Computed values

NbSe2Cl2, sheet, +1% uniaxial strain in its plane, at right angles to a shortest lattice vector
functional: DFT-HSE06
effective mass of electrons: 1.38 m₀

F₂OSe (space group Pca2₁, #29)
functional: TASK
effective mass of electrons: 1.27 m₀

PbO (space group Cmce), on the lattice of SnO
functional: DFT (LDA)
effective mass of electrons: 0.27 m₀

Y6ScGaN8 (space group P2/m), -1.5% biaxial strain in the (001) plane
functional: DFT-PBEsol
remark: doubtful: the gap is so narrow that the bands may be inverted
effective mass of electrons: 0.15 m₀

Ag₂GaS₄Sc (space group I4̄2m, #121)
functional: DFT-PBEsol
effective mass of electrons: 0.88 m₀

MgZn3S3Te (space group P3m1), +4.5% shear strain between [0001] and [1-100]
functional: DFT (LDA)
effective mass of electrons: 0.15 m₀

KNaO₄PTl (space group I4̄, #82)
functional: DFT-PBEsol
effective mass of electrons: 0.79 m₀

Cd₄MgS₃Te₂ (space group Cm, #8)
functional: DFT-r2SCAN
effective mass of electrons: 0.15 m₀

Sr2BiSbO6 (space group R-3)
functional: rSCAN
effective mass of electrons: 0.46 m₀

C₁₀H₁₂O₈ (space group P1̄, #2), at 3 GPa
functional: mBJ
effective mass of electrons: 5.66 m₀

Ga₇P₆Sb (space group R3m, #160)
functional: DFT-r2SCAN
remark: doubtful: the gap is so narrow that the bands may be inverted
effective mass of electrons: 0.20 m₀

h-BN (space group P6₃/mmc, #194), +1.5% uniaxial strain along [1-100], other dimensions held
functional: r²SCAN+rVV10
effective mass of electrons: 0.53 m₀

C₈H₁₂P₄ (space group P1̄, #2), at 3 GPa
functional: rVV10
remark: doubtful
effective mass of electrons: 1.34 m₀

S₃Zr (space group Cmcm, #63), +0.5% uniaxial strain along [001]
functional: EV93
effective mass of electrons: 0.81 m₀

MoTe₈W₃ (space group Imm2, #44), +1% biaxial strain in the (010) plane
functional: LAK
effective mass of electrons: 0.62 m₀

C₃H₂₀N₄S₁₀ (space group Fmm2, #42)
functional: r²SCAN+rVV10
effective mass of electrons: 0.99 m₀

Be₂STe₃Zn₂ (space group Pmm2, #25), at 2 GPa
functional: PBEsol+U
effective mass of electrons: 0.37 m₀

In₂O₃ (space group Cmc2₁, #36)
functional: DFT-PBEsol
effective mass of electrons: 0.28 m₀
measured: In2O3 (Ia-3): electron mass = 0.3 m_e (density-of-states)

BeHg₃S₄ (space group P4̄3m, #215)
functional: HISS
effective mass of electrons: 0.17 m₀

Mo2VReS8 (space group Imm2), +2.4% biaxial strain in the (010) plane, other dimensions held
functional: rev-vdW-DF2
remark: doubtful: the gap is so narrow that the bands may be inverted
effective mass of electrons: 0.80 m₀

Cu₂GeS₄Zn (space group Aem2, #39)
functional: DFT-PBEsol
effective mass of electrons: 0.12 m₀

MgO₆Zn₅ (space group C222, #21)
functional: vdW-DF-cx
effective mass of electrons: 0.19 m₀

Lu₂O₇Pt₂ (space group Fd3̄m, #227)
functional: DFT-r2SCAN
effective mass of electrons: 1.14 m₀

Ba₂PbSrTe₄ (space group P2/m, #10)
functional: N12
remark: doubtful
effective mass of electrons: 0.40 m₀